We ran r2SCAN on r2SCAN+rVV10 geometries on a surface Cu atom (bonded to 8 Cu, and to O of the adsorbate; 0.1 Å above the adsorbate-free surface's top heavy atom) beside the adsorbed product of the step CoCp(CO)2 → Co(C5H5)(CO)* + CO* on bare Cu(100) (coverage 0.99 per nm²) (remark: the product may have lower forms) and found that its ground-state q_Bader(Cu) is 0.13 e and its final-state partial charge on Cu from Bader analysis, including the charge of the core hole is 0.61 e. When a zinc–vacancy defect pair (ZnCu–VO) in cuprite Cu2O (defect charge of -1) is calculated with r2SCAN, the atoms-in-molecules (AIM) charge of one copper atom 1.9 Å from the defect's center is 0.21 e, the atoms-in-molecules (AIM) charge of one copper atom 2.0 Å from the defect's center is 0.19 e, the atoms-in-molecules (AIM) charge of one copper atom 2.2 Å from the defect's center is 0.17 e, the atoms-in-molecules (AIM) charge of one oxygen atom 2.7 Å from the defect's center is -1.13 e, the average Bader charge of 3 Cu atoms 3.1 Å from the defect center is 0.53 e and the atoms-in-molecules (AIM) charge of one copper atom 3.2 Å from the defect's center is 0.55 e.